First-principles data

When HfO$_{8}$Si$_{2}$Ti (Immm) is calculated with MS2 (remark: doubtful: it includes the strain energy of another functional's geometry), the enthalpy of mixing ΔH$_{mix}$ from the Cmmm end members TiSiO$_{4}$ and HfSiO$_{4}$ is 6.235 meV per atom.